- low-density amorphous InGaZnO4 (4.75 g/cm³), O atom (bonded to 1 Ga and 2 Zn; 3.84 Å from the defect) at interstitial H (charge +1; as a hydroxyl; nearest metals Ga at 2.4 Å, Ga at 2.6 Å, Zn at 2.7 Å, Zn at 2.9 Å and In at 3.2 Å): r2SCAN meta-GGA (remark: not checked against measurements; a learned potential made the glass; without the cell's charged background, about 0.2 eV higher per unit of positive charge; with the core hole its sign may differ) initial-state O 1s binding-energy shift (relative to its element's mean in the defect-free film) -0.10 eV, initial-state O 1s binding-energy shift (relative to the same atom without the defect) 0.26 eV
- a-InGaO (In:Ga = 1:1), O atom (bonded to 1 In and 2 Ga; 2.56 Å from the defect) at interstitial H (charge -1; as H on metal; nearest metals Ga at 1.6 Å, In at 1.8 Å, Ga at 3.3 Å, In at 3.3 Å and In at 3.5 Å): r2SCAN meta-GGA (remark: not checked against measurements; a learned potential made the glass; usually not the lowest form at this charge; includes a lasting rearrangement of the glass; without the cell's charged background, about 0.2 eV higher per unit of positive charge; with the core hole its sign may differ) initial-state O 1s binding-energy shift (relative to its element's mean in the defect-free film) -0.25 eV, initial-state O 1s binding-energy shift (relative to the same atom without the defect) -0.30 eV
- a-InGaZnO (In:Ga:Zn = 2:2:1), O atom (bonded to 1 In, 1 Ga and 1 Zn; 3.30 Å from the defect) at interstitial H (charge +1; as a hydroxyl; nearest metals Ga at 2.4 Å, In at 2.5 Å, Ga at 2.7 Å, Ga at 2.8 Å and In at 3.2 Å): r2SCAN meta-GGA (remark: not checked against measurements; a learned potential made the glass; without the cell's charged background, about 0.2 eV higher per unit of positive charge; with the core hole its sign may differ) initial-state O 1s binding-energy shift (relative to its element's mean in the defect-free film) -0.12 eV, initial-state O 1s binding-energy shift (relative to the same atom without the defect) 0.33 eV
- a-InGaZnO (In:Ga:Zn = 3:2:1), O atom (bonded to 2 In, 1 Ga and 1 Zn; 3.65 Å from the defect) at interstitial H (charge -1; as a hydroxyl; nearest metals Ga at 2.3 Å, Zn at 2.5 Å, Ga at 2.6 Å, In at 2.8 Å and In at 2.8 Å): r2SCAN meta-GGA (remark: not checked against measurements; a learned potential made the glass; metals trap two of the electrons, and in HSE06 such forms are almost never as stable as charge +1; includes a lasting rearrangement of the glass; without the cell's charged background, about 0.2 eV higher per unit of positive charge; with the core hole its sign may differ) initial-state O 1s binding-energy shift (relative to its element's mean in the defect-free film) -0.60 eV, initial-state O 1s binding-energy shift (relative to the same atom without the defect) 0.00 eV
- a-GaZnO (Ga:Zn = 1:1), O atom (bonded to 3 Ga; 2.90 Å from the defect) at interstitial H (charge -1; as H on metal; nearest metals Zn at 1.6 Å, Ga at 2.2 Å, Ga at 2.4 Å, Ga at 2.9 Å and Ga at 3.0 Å): r2SCAN meta-GGA (remark: not checked against measurements; a learned potential made the glass; usually not the lowest form at this charge; without the cell's charged background, about 0.2 eV higher per unit of positive charge; with the core hole its sign may differ) initial-state O 1s binding-energy shift (relative to its element's mean in the defect-free film) 0.22 eV, initial-state O 1s binding-energy shift (relative to the same atom without the defect) -0.11 eV
- a-GaZnO (Ga:Zn = 5:1), O atom (bonded to 2 Ga and 1 Zn; 3.58 Å from the defect) at an O vacancy (charge +2; the missing O was bonded to 1 Ga and 2 Zn; nearest metals Ga at 2.3 Å, Zn at 2.9 Å, Ga at 2.9 Å, Zn at 2.9 Å and Ga at 3.3 Å): r2SCAN meta-GGA (remark: not checked against measurements; a learned potential made the glass; without the cell's charged background, about 0.2 eV higher per unit of positive charge; with the core hole its sign may differ) initial-state O 1s binding-energy shift (relative to its element's mean in the defect-free film) -0.40 eV, initial-state O 1s binding-energy shift (relative to the same atom without the defect) 0.07 eV
- In2O3 in the amorphous phase, O atom (bonded to 3 In; 2.40 Å from the defect) at interstitial H (charge +1; as a hydroxyl; nearest metals In at 2.6 Å, In at 2.6 Å, In at 2.8 Å, In at 2.8 Å and In at 3.5 Å): r2SCAN meta-GGA (remark: not checked against measurements; a learned potential made the glass; without the cell's charged background, about 0.2 eV higher per unit of positive charge; with the core hole its sign may differ) initial-state O 1s binding-energy shift (relative to its element's mean in the defect-free film) 0.17 eV, initial-state O 1s binding-energy shift (relative to the same atom without the defect) 0.14 eV
- a-InGaZnO (In:Ga:Zn = 1:4:1), O atom (bonded to 3 Ga; 3.65 Å from the defect) at interstitial H (charge -1; as a hydroxyl; nearest metals Ga at 2.4 Å, Ga at 2.4 Å, Ga at 2.4 Å, Ga at 2.5 Å and Ga at 2.8 Å): r2SCAN meta-GGA (remark: not checked against measurements; a learned potential made the glass; it may ionize in a larger cell; metals trap two of the electrons, and in HSE06 such forms are almost never as stable as charge +1; without the cell's charged background, about 0.2 eV higher per unit of positive charge; with the core hole its sign may differ) initial-state O 1s binding-energy shift (relative to its element's mean in the defect-free film) -0.05 eV, initial-state O 1s binding-energy shift (relative to the same atom without the defect) 0.14 eV